crystal & symmetry & method & enthalpy of mixing ΔH$_{mix}$ from the I$\bar{4}$2d end members AgAlTe$_2$ and CuAlTe$_2$ [meV per atom] \\
\hline
AgAl2CuTe4 & I-4, no. 82 & LDA & 4.198 \\